DFT results

Formula	Space group	System	Functional	Remark	Result
HBr/β-Ga2O3(010) (reconstructed, initially bare, HBr coverage 10.2 nm⁻²)	-	1.37 nm² cell	HSE06//r2SCAN+rVV10	a rebuilt layer, which a real surface needn't reach	vacuum level shift relative to the unmodified surface, referenced to the electrostatic potential deep in the slab 0.24 eV
wurtzite-phase Al0.67Sc0.33N (0001) layer between two grounded Ti-terminated TiN (111) contacts	-	8 cation planes thick, ordered alloy with zigzag chains of the rarer cation, at +2% biaxial strain, rock-salt TiN strained to fit the film, abrupt single-domain model, planes counted from the interface that the polarization points away from	r2SCAN+rVV10	not checked against measurements	average Bader charge of the cations in cation plane 7 2.23 e; average Bader charge of the cations in cation plane 8 1.74 e
adsorbed cyclo[CCH2CH2CHCHCH2CH2CH] on the Si-terminated IrSi(011) surface (axes b < a < c)	-	-	RPBE//rev-vdW-DF2	the same calculation in rev-vdW-DF2 missed its lab check	formation energy relative to CH4(g) and H2(g) 9.98 eV
CaPtSn	Pnma	r2SCAN structure, axes b < a < c	LAK	-	mean Fermi velocity vF 6.53 ×10⁵ m/s
clean (110) facet of Mo	-	full inhibitor layer of phenylphosphonic acid (bound by PhPO3H2 → PC6H6O3* + ½ H2), 1.54 nm² cell, 2.0 molecules per nm²	rev-vdW-DF2//r2SCAN+rVV10	r2SCAN+rVV10 missed its lab check on layers' densities and losses	reaction energy per molecule, averaged over the layer -4.94 eV; ΔEr of re-attaching the weakest-held molecule -5.11 eV
SiH3(NiPr2) adsorbed on H-terminated 4H-SiC(0001), with one H on each top Si atom	-	coverage 1.02 per nm², intact	r2SCAN+rVV10	-	shortest intermolecular-type (nonbonded) H···H distance, adsorbed species to surface 2.40 Å
wurtzite gallium(III) nitride	P6_3mc, No. 186	gallium vacancy defect (VGa), charge -2, spin 1/2, about Cs symmetry, nucleus: Ga with 4 N at 1.92 to 1.96 Å, 1.92 Å from the atom with the most spin, mean of 2 alike	PBEsol on HSE06 geometries	the isotropic part lacks core polarization	isotropic hf interaction constant a of ⁶⁹Ga -73.9 MHz; b(⁶⁹Ga) (axial hf term, A∥ = a + 2b) 1.08 MHz
*Al(C2H5)2Cl → *Al(C2H5)2 + *Cl on theta-CuAl2(001) (Al-terminated)	-	-	harmonic transition-state theory on optB88-vdW//rev-vdW-DF2	the same calculation in rev-vdW-DF2 missed its lab check on barriers	lg(k_fwd/s⁻¹) at 200 °C 8.9; lg(k_fwd/s⁻¹) at 300 °C 9.5; lg(k_fwd/s⁻¹) at 400 °C 9.9; common logarithm of the rate constant of the back reaction in s⁻¹ per site, at 300 °C and unit coverages 12.9; log10 of the reactive sticking coefficient at 300 °C 0.0